DFT results

crystal	space group	functional	result
scandium orthotantalate	C2/m	HSE06	cell volume per atom 13.6 Å³/atom
Zr6AlN	R-3	PBEsol	formation energy -0.58 eV/atom